N12-SX gives a (100) slab of In2ScYN4 (No. 119) (7.1 Å thick film) a computed band gap of 1.6 eV.
r2SCAN meta-GGA predicts that the (10-10) surface of Hf2Mn3Ge (P63/mmc) (4.3 Å film) (remark: doubtful: the cell isn't fully relaxed) has a computed band gap of 0.0 eV.
HSE06 hybrid DFT predicts that FeHfB4 (No. 65) has a computed band gap of 0.0 eV.
HSE06 hybrid DFT gives the (11-20) surface of MgPbSnSe3 (P3m1) (6.2 Å film) a computed band gap of 0.9 eV.
HSE06 hybrid DFT predicts that a (0001) slab of In7Mg2 (No. 162) (14.4 Å thick film) has a computed band gap of 0.0 eV.
DFT (PBEsol) gives Sr4Al2Ge2BiAs (No. 6) a computed band gap of 0.0 eV.
In experiments on bulk Co3Si (phase not stated), the band gap is 0 eV (metallic, no gap). HSEsol gives a (100) slab of Co3Si (No. 59) (7.9 Å thick film) a computed band gap of 0.0 eV.
HSE06 hybrid DFT gives a (10-10) slab of In3Ti3Sc (No. 176) (14.2 Å thick film) a computed band gap of 0.0 eV.
HISS gives InAl7Ir2Ba2 (No. 10) a computed band gap of 0.0 eV.
DFT-LDA gives the (10-10) surface of Mg4Rh2Ag3 (P-3m1) (11.5 Å film) a computed band gap of 0.0 eV.
WC gives Zn2Pt7 (No. 162) a computed band gap of 0.0 eV.
MGGAC predicts that Sn2Ge5C (No. 1) has a computed band gap of 0.0 eV.